Computed values

crystal; space group; case; theory; DOS near E_F (about ±0.4 eV) [states/eV per atom]
TaSn3S7Se; P3m1; neutral S vacancy (site 5 of 7), 36-atom cell; rVV10; 0.208